DFT results

formula  space group  system  method  remark  workfunction [eV]
(110) monoclinic CaAgGa$_{4}$ surface  C2/m  10.2 Å film  r2SCAN  doubtful: the cells may differ in a second way, such as a distortion that only some of them made, so their differences needn't come from the stated change  4.09